Calculated properties

Formula & Symmetry & Case & Method & Remark & Result \\
\hline
Sc3HfZr2Ir6 & C2/m, No. 12 & - & PET-MAD-S 1.6 (machine-learned potential) & - & transverse elastic wave velocity in the polycrystal 2.069 km/s; elastic Debye temperature θ_D 267.8 K \\
AgInSe2O8 & C2/m & - & PBEsol & - & electron band mass 0.40 m_e \\
CdAlSbSe & R3m, No. 160 & - & PBEsol & - & formation energy -0.4 eV/atom \\
FeAsF6 & R-3, No. 148 & - & PBEsol & not the ground state; without LO-TO splitting & top zone-centre optical mode 538 cm^-1 \\
orthorhombic ZnSiN2 & Pna21 & -0.5% biaxial strain in the (001) plane & MACE-MPA-0 (machine-learned potential) & - & V/N 11 A^3/atom \\
Fe6Al3VSi2 & Cmmm, No. 65 & - & r2SCAN & - & distance from Al to its farthest first-shell neighbor 2.820 Å \\
AgInBr2I2 & P1, No. 1 & - & MS0 & - & V/N 41 A^3/atom \\
Al4BSb5 & R3m, No. 160 & - & SCAN+rVV10 & - & DOS within ~0.2 eV of E_F 0.033 states/eV per atom \\
Sn4Ge7Pb & P3m1, No. 156 & - & HSE06 & - & formation energy 0.1 eV/atom \\
ordered Zn0.4Cd0.6S0.2Se0.8 & Imm2, No. 44 & -0.75% (001) biaxial strain & HSE06 & - & distance from Zn to its farthest first-shell neighbor 2.498 Å; (001) out-of-plane strain 0.966 % \\
PdGa2 & Fm-3m & - & LDA & - & DOS within ~0.2 eV of E_F 0.361 states/eV per atom; mean Fermi velocity ⟨v_F⟩ 11.09 10⁵ m/s; G_H 19.49 GPa; E_VRH 55.45 GPa; elastic stiffness c11 136.5 GPa; elastic stiffness c12 110.6 GPa \\
Ti2TaSn & Cmcm, No. 63 & - & PET-OMat-S (machine-learned potential) & - & formation energy -0.3 eV/atom \\
Li2InO2F & P-3m1, No. 164 & - & PBEsol & - & formation energy -2.2 eV/atom \\
Sc2CaSnO6 & R3 & - & SevenNet-0 (machine-learned potential) & - & V/N 13 A^3/atom \\
ordered Cd0.5Mg0.5S0.25Se0.75 & Amm2, No. 38 & - & PBEsol & - & lowest ω_opt(Γ) (< 0 if imaginary) 35.04 cm^-1; orientationally averaged electronic relative permittivity ε_r,∞ 5.753; long-wavelength refractive index n_∞ averaged over polarisation directions 2.399 \\
C54 titanium digermanide & - & - & MS-PBEl & - & DOS within ~0.2 eV of E_F 0.349 states/eV per atom \\